| Crystal | Symmetry | System | Functional | Result |
|---|---|---|---|---|
| (10-11) FeRh₄Si₂ surface | #166 | thickness t = 3.5 Å | vdW-DF-C09 | net magnetic moment 0.7 μB/atom |
| hexagonal InGaO₃ | #194 | ruthenium incorporated on the indium sublattice, 1 in every 6 substituted | DFT-PBEsol | lattice constant a 3.312 Å; lattice constant c 11.98 Å; mean distance from the doped site to its 6 nearest neighbours 2.039 Å; change in volume per atom -1.403 % |
| Ca₄Ir | #141 | - | PET-MAD-S 1.6 (machine-learned potential) | bulk modulus 30 GPa |
| Zr3WN6 | Cmc21 | - | DFT-PBEsol | lattice constant a 8.530 Å; lattice constant b 10.83 Å; lattice constant c 5.293 Å |